PS (C2/c, monoclinic) by rVV10 (remark: without LO-TO splitting) -> ω_max(Γ) 436 cm⁻¹
K2CdSiTe4 (I-42m, tetragonal) by r2SCAN (remark: without LO-TO splitting) -> ω_max(Γ) 342 cm⁻¹
MgYAuGa (F-43m) by PBEsol (remark: without LO-TO splitting) -> ω_max(Γ) 214 cm⁻¹
Heusler TiFe2Sn (Fm-3m) by r2SCAN (remark: doubtful: the run may have ended in a false, metastable or unconverged electronic or spin state; without LO-TO splitting) -> ω_max(Γ) 278 cm⁻¹
MgCu2GeTe4 (I-42m, tetragonal) by PET-OMat-S (machine-learned potential) (remark: without LO-TO splitting) -> ω_max(Γ) 253 cm⁻¹
ScAu4 (I4/m, tetragonal), +2.4% [110] uniaxial strain, lateral dimensions fixed by PBEsol (remark: without LO-TO splitting) -> ω_max(Γ) 215 cm⁻¹
Al2InGa2As5 (Cm, monoclinic), under biaxial strain of +2.4% in the (010) plane by PBEsol (remark: without LO-TO splitting) -> ω_max(Γ) 341 cm⁻¹
Mg4ZnSSe4 (R3m, rhombohedral) by r2SCAN (remark: without LO-TO splitting) -> ω_max(Γ) 377 cm⁻¹
Al4N3P (Cm, monoclinic) by GAM (remark: without LO-TO splitting) -> ω_max(Γ) 633 cm⁻¹
Hf3S (R-3c), on the lattice of Ti3S by PBEsol (remark: without LO-TO splitting) -> ω_max(Γ) 554 cm⁻¹
In3AlP3Sb (Pmm2, orthorhombic), under biaxial strain of +2% in the (100) plane by HSE06 (remark: without LO-TO splitting) -> ω_max(Γ) 368 cm⁻¹
CsGeSe3 (P-1, triclinic) by PET-MAD-S 1.6+D3(BJ) (machine-learned potential) (remark: without LO-TO splitting) -> ω_max(Γ) 308 cm⁻¹
NaCaScF6 (P3, trigonal) by HSE06 (remark: without LO-TO splitting) -> ω_max(Γ) 449 cm⁻¹
Lu2Ge2O7 (Fd-3m, cubic), constrained to the Lu2Si2O7 lattice by PBEsol (remark: without LO-TO splitting) -> ω_max(Γ) 870 cm⁻¹
AgAuN4Te2 (P-1), -0.75% uniaxial strain along [010] by rVV10 (remark: without LO-TO splitting) -> ω_max(Γ) 2294 cm⁻¹
SrPdSb (P-6m2, hexagonal), +3% uniaxial deformation along [1-100] by HSE06 (remark: without LO-TO splitting) -> ω_max(Γ) 193 cm⁻¹
Ba2In3Ge (R-3m, rhombohedral) by HSE06 (remark: without LO-TO splitting) -> ω_max(Γ) 154 cm⁻¹
AsFCl2 (Cm, monoclinic), at 3 GPa by SevenNet-0+D3(BJ) (machine-learned potential) (remark: without LO-TO splitting) -> ω_max(Γ) 509 cm⁻¹
GaTaO4 (C2/m) by PET-OMAD-S (machine-learned potential) (remark: without LO-TO splitting) -> ω_max(Γ) 922 cm⁻¹
PtIrCu2 (Fm-3m) by MACE-MPA-0 (machine-learned potential) (remark: without LO-TO splitting) -> ω_max(Γ) 201 cm⁻¹
CuIn4AlSe8 (P-42m, tetragonal) by PET-OMat-S (machine-learned potential) (remark: without LO-TO splitting) -> ω_max(Γ) 350 cm⁻¹
In3Ga2AsSb4 (R3m, rhombohedral) by PBEsol (remark: without LO-TO splitting) -> ω_max(Γ) 236 cm⁻¹
MnAu2 (I4/mmm, tetragonal) by r2SCAN (remark: without LO-TO splitting) -> ω_max(Γ) 177 cm⁻¹
As2Se3 (Pnma, orthorhombic) by rVV10 (remark: without LO-TO splitting) -> ω_max(Γ) 250 cm⁻¹